Calculated properties

| crystal | space group | system | method | remark | formation energy [eV] |
|---|---|---|---|---|---|
| triclinic Mg$_2$Li$_3$ | P$\bar{1}$, No. 2 | neutral antisite Li on the Mg sublattice (Li$_{\mathrm{Mg}}$), 35-atom simulation cell, Li-rich chemical potentials | DFT (PBE) | - | -0.08 |
| rock-salt AlAs | Fm-3m | neutral As-on-Al antisite, 54-atom cell, Al-rich | PET-MAD-S 1.6 (machine-learned potential) | - | 1.59 |
| trigonal MoWSeTe$_3$ | P3m1, No. 156 | neutral missing Se atom (V$_{\mathrm{Se}}$), 24 atoms per supercell, pure elements as reference | DFT (PBE) | doubtful: it includes the strain energy of another functional's geometry | 3.23 |
| rhombohedral Sn$_2$Mg$_2$As$_3$ | R3m, No. 160 | neutral missing Sn atom (V$_{\mathrm{Sn}}$) (3-fold site), 28 atoms per supercell, pure elements as reference | PW91 | doubtful: it includes the strain energy of another functional's geometry | 0.85 |
| trigonal Mg$_3$H$_4$O$_5$ | P$\bar{3}$m1, No. 164 | neutral missing H atom (V$_{\mathrm{H}}$) (site 2 of 2), 48 atoms per supercell, pure elements as reference | PBEsol+D3 | doubtful: it includes the strain energy of another functional's geometry | 3.21 |
| tetragonal ZnMgO$_2$ | P4/mmm, No. 123 | neutral F in an interstitial position (F$_{\mathrm{i}}$), 32 atoms per supercell, pure elements as reference | WC | doubtful: it includes the strain energy of another functional's geometry | 2.05 |
| orthorhombic AlCuNb$_2$ | Pmmm, No. 47 | neutral H in an interstitial position (H$_{\mathrm{i}}$), 32 atoms per supercell, pure elements as reference | MACE-MPA-0 (machine-learned potential) | - | -0.30 |
| tetragonal Zn$_2$SSe | P$\bar{4}$m2, No. 115 | neutral missing Se atom (V$_{\mathrm{Se}}$), +3% biaxial (001) strain, 32-atom supercell, elemental reference states | DFT (PBE) | - | 3.51 |
| monoclinic Al$_2$In$_3$P$_3$As$_2$ | Cm, No. 8 | neutral antisite Al on the In sublattice (Al$_{\mathrm{In}}$) (site 1 of 3), 30 atoms per supercell, pure elements as reference | PBEsol+D3(BJ) | doubtful: it includes the strain energy of another functional's geometry | -0.53 |
| monoclinic Cd$_3$SeTe$_2$ | Pm, No. 6 | neutral antisite Te on the Se sublattice (Te$_{\mathrm{Se}}$) (site 2 of 2), 24 atoms per supercell, pure elements as reference | PET-OMAD-S (machine-learned potential) | - | 0.37 |
| Ge3 S1 Se1 Te1 | P3m1 | neutral antisite Te on the Se sublattice, 24-atom simulation cell, with respect to the elemental phases | DFT-LDA | doubtful: it includes the strain energy of another functional's geometry | 0.40 |
| rhombohedral Sn$_2$SSe | R$\bar{3}$m, No. 166 | neutral missing Sn atom (V$_{\mathrm{Sn}}$) (next to 6 Se), 32 atoms per supercell, pure elements as reference | DFT (PBEsol) | doubtful | 0.97 |
| tetragonal Os$_2$CsO$_6$ | I4$_1$/amd, No. 141 | neutral missing Cs atom (V$_{\mathrm{Cs}}$), 36 atoms per supercell, pure elements as reference | DFT (PBE) | doubtful: it includes the strain energy of another functional's geometry | 3.93 |
| half-Heusler FeTaSb | F$\bar{4}$3m, No. 216 | neutral antisite Fe on the Sb sublattice (Fe$_{\mathrm{Sb}}$), 24 atoms per supercell, pure elements as reference | DFT (PBEsol) | - | 3.40 |
| cubic ScF$_3$ | Pm$\bar{3}$m, No. 221 | neutral H in an interstitial position (H$_{\mathrm{i}}$), 32-atom simulation cell, Sc-rich chemical potentials | DFT (r2SCAN) | - | 2.27 |
| monoclinic MoNbTiSi$_6$ | P2, No. 3 | neutral missing Nb atom (V$_{\mathrm{Nb}}$), 36 atoms per supercell, pure elements as reference | PET-OMat-S (machine-learned potential) | - | 3.81 |
| BiRuO3 | R3c | neutral O vacancy, 30-atom cell, from the pure elements | DFT (PBE) | - | 2.98 |
| eta2-CuAl | - | neutral missing Cu atom (V$_{\mathrm{Cu}}$) (site 2 of 3), 30-atom simulation cell, Cu-rich chemical potentials | DFT (r2SCAN) | - | 1.05 |
| trigonal TaSi$_3$C$_4$ | P3m1, No. 156 | neutral missing Ta atom (V$_{\mathrm{Ta}}$), 32 atoms per supercell, pure elements as reference | AM05 | doubtful: it includes the strain energy of another functional's geometry | 3.48 |
| YScInN3 | P3m1 | neutral Y vacancy, 24-atom cell, from the pure elements | DFT (PBEsol) | doubtful | 8.64 |
| spinel Hf$_3$N$_4$ | - | neutral missing N atom (V$_{\mathrm{N}}$), 28-atom simulation cell, N-rich chemical potentials | DFT (PBEsol) | doubtful | 3.86 |
| rocksalt TaC | Fm$\bar{3}$m, No. 225 | neutral N in an interstitial position (N$_{\mathrm{i}}$), 32-atom simulation cell, Ta-rich chemical potentials | MACE-MPA-0 (machine-learned potential) | - | 2.86 |
| Bi$_2$Sb$_2$S$_3$Te$_3$ | - | neutral missing Te atom (V$_{\mathrm{Te}}$) (site 2 of 3) in a sheet, 20 atoms per supercell, pure elements as reference | DFT (PBE) | - | 1.63 |
| Ni3In2S2 | R-3m | neutral Ni vacancy, 28-atom cell, from the pure elements | DFT (PBEsol) | doubtful: it includes the strain energy of another functional's geometry | 1.00 |
| trigonal Mo$_2$W$_2$Se$_3$Te$_5$ | P3m1, No. 156 | neutral missing Te atom (V$_{\mathrm{Te}}$) (site 5 of 5), 36 atoms per supercell, pure elements as reference | DFT (r2SCAN) | doubtful: it includes the strain energy of another functional's geometry | 2.21 |
| trigonal Mo$_2$S$_3$Se | P3m1, No. 156 | neutral missing S atom (V$_{\mathrm{S}}$) (site 2 of 3), 24 atoms per supercell, pure elements as reference | rVV10 | doubtful: it includes the strain energy of another functional's geometry | 2.93 |
| trigonal Be$_2$CaAs$_2$ | P$\bar{3}$m1, No. 164 | neutral Ca interstitial (Ca$_{\mathrm{i}}$), 45 atoms per supercell, pure elements as reference | DFT-LDA | doubtful: it includes the strain energy of another functional's geometry | 0.90 |
| InAlAsSb | R3m | neutral As vacancy, 28-atom cell, from the pure elements | DFT (r2SCAN) | - | 1.20 |
| rhombohedral In$_4$PAs$_3$ | R3m, No. 160 | neutral missing As atom (V$_{\mathrm{As}}$) (site 1 of 3), 32 atoms per supercell, pure elements as reference | DFT (PBE) | doubtful: it includes the strain energy of another functional's geometry | 1.98 |
| monoclinic Al$_3$GaN$_4$ | Cm, No. 8 | neutral missing N atom (V$_{\mathrm{N}}$) (site 1 of 4), -2.25% biaxial strain in the (001) plane ({10-11} of the parent hexagonal lattice), 32-atom supercell, relative to the pure elements | SevenNet-0 (machine-learned potential) | - | 6.21 |
| trigonal NbSSe | P3m1, No. 156 | neutral missing S atom (V$_{\mathrm{S}}$) (site 2 of 4), 36 atoms per supercell, pure elements as reference | MACE-MPA-0 (machine-learned potential) | doubtful: it includes the strain energy of another functional's geometry | 2.62 |
| trigonal Ge | P$\bar{3}$m1, No. 164 | neutral H in an interstitial position (H$_{\mathrm{i}}$), 36 atoms per supercell, pure elements as reference | DFT-LDA | doubtful: it includes the strain energy of another functional's geometry | 0.85 |